Computed values

At the r2SCAN meta-GGA level, a Zn atom (bonded to 4 O; 2.40 Å from the defect) at interstitial H (charge -1; as a hydroxyl; nearest metals Zn at 2.3 Å, Zn at 2.4 Å, Ga at 2.6 Å, Zn at 2.9 Å and Ga at 2.9 Å) in amorphous gallium zinc oxide with an atomic Ga:Zn ratio of 1:1 (remark: not checked against measurements; a learned potential made the glass; metals trap two of the electrons; includes a lasting rearrangement of the glass; without the cell's charged background, about 0.2 eV higher per unit of positive charge; with the core hole its sign may differ) shows an initial-state Zn 1s binding-energy shift (relative to its element's mean in the defect-free film) of -0.03 eV and an initial-state Zn 1s binding-energy shift (relative to the same atom without the defect) of 0.08 eV. At the r2SCAN meta-GGA level, a Zn atom (bonded to 4 O; 3.83 Å from the defect) at an O vacancy with two H 4.3 Å away (charge 0; as two H on metals; the missing O was bonded to 4 In; the metals nearest to the vacant site are In at 2.2 Å, In at 2.7 Å, In at 2.7 Å, In at 2.9 Å and Zn at 3.0 Å) in amorphous In-Zn oxide (In:Zn = 1:2) (remark: not checked against measurements; a learned potential made the glass; includes a lasting rearrangement of the glass; with the core hole its sign may differ) shows an initial-state Zn 1s binding-energy shift (relative to its element's mean in the defect-free film) of -0.03 eV and an initial-state Zn 1s binding-energy shift (relative to the same atom without the defect) of -0.29 eV. At the r2SCAN meta-GGA level, a Zn atom (bonded to 4 O; 3.32 Å from the defect) at an O vacancy (charge +2; the missing O was bonded to 3 In and 1 Zn; nearest metals In at 2.3 Å, In at 2.3 Å, In at 2.4 Å, Zn at 2.8 Å and Zn at 3.3 Å) in amorphous In-Ga-Zn oxide (In:Ga:Zn = 2:1:3) (remark: not checked against measurements; a learned potential made the glass; without the cell's charged background, about 0.2 eV higher per unit of positive charge; with the core hole its sign may differ) shows an initial-state Zn 1s binding-energy shift (relative to its element's mean in the defect-free film) of -0.28 eV and an initial-state Zn 1s binding-energy shift (relative to the same atom without the defect) of -0.13 eV. At the r2SCAN meta-GGA level, a Zn atom (bonded to 4 O; 3.61 Å from the defect) at an O vacancy with one H 2.4 Å away (charge -1; as H on metal; the missing O was bonded to 2 In, 1 Ga and 1 Zn; the metals nearest to the vacant site are In at 1.7 Å, Ga at 1.9 Å, Zn at 2.3 Å, In at 2.6 Å and Zn at 3.4 Å) in amorphous In-Ga-Zn oxide (In:Ga:Zn = 1:3:6) (remark: not checked against measurements; a learned potential made the glass; it may ionize in a larger cell; metals trap two of the electrons, and in HSE06 such forms are almost never as stable as charge +1; without the cell's charged background, about 0.2 eV higher per unit of positive charge; with the core hole its sign may differ) shows an initial-state Zn 1s binding-energy shift (relative to its element's mean in the defect-free film) of -0.29 eV and an initial-state Zn 1s binding-energy shift (relative to the same atom without the defect) of 0.01 eV.